Simulation summary

Ti8N7 (titanium nitride) in Fm-3m by phonons alone in r²SCAN, at 300 K -> electron mean free path λ at 300 K (r2SCAN) 2.2 nm
Lu3GaSe2 (lutetium gallium selenide) in Immm by phonons alone in r²SCAN, at 300 K -> electron mean free path λ at 300 K (r2SCAN) 16.2 nm